Computed values

triclinic Ag2As4Ba4Mn2O17 (P1, triclinic) was studied in r2SCAN+U, where its effective density of states for holes at T = 300 K equals 1.4e+20 cm⁻³, its splitting between the top valence band and the next same-spin band equals 0.33 eV and its separation of the valence-band edges of the two spin channels equals 0.20 eV.

Within r2SCAN, hexagonal Hf6RhAs2 (hafnium rhodium arsenide) (P-62m, hexagonal) is found to have a g(EF) of 0.52 per eV per atom.

tetragonal ordered FeSe0.5S0.5 (P4mm, tetragonal) was studied in r2SCAN+rVV10, where its splitting between the top valence band and the next same-spin band equals 0.64 eV.

Within r2SCAN, monoclinic Zn2In2Sn intermetallic (P2/m, monoclinic) is found to have an intraband plasma frequency of 8.58 eV, a root-mean-square Fermi velocity of 12.9 ×10⁵ m/s, a ρλ of 9.04 ×10⁻¹⁶ Ω m², a minimum plasma frequency of 8.16 eV, a maximum plasma frequency of 8.98 eV and a ρ × λ (best axis) of 8.45 ×10⁻¹⁶ Ω m².

Within r2SCAN, Ca2CuGa3 (Cm) is found to have a g(EF) of 0.48 per eV per atom.

hexagonal HfCl3 (hafnium trichloride) (P63/mcm, hexagonal) was studied in r2SCAN+rVV10, where its main component Vzz of the EFG tensor at Hf equals -31.4 ×10²¹ V/m², its electric field gradient asymmetry η at the hafnium nucleus equals 0.00, its Hf quadrupolar coupling constant CQ (absolute value) equals 2557 MHz, its highest NQR transition frequency for Hf equals 548 MHz, its main component Vzz of the EFG tensor at Cl equals -4.91 ×10²¹ V/m² and its electric field gradient asymmetry η at the chlorine nucleus equals 0.43.

TiFe2Co3 (Cmmm) was studied in r2SCAN, where its g(EF) equals 0.33 per eV per atom.

Within r2SCAN, hexagonal PdCu6Sn intermetallic (P-6m2, hexagonal) is found to have a real part of the dielectric constant at a wavelength of 633 nm of -18 and an absorptive part ε2 of the complex permittivity for 633 nm light of 18.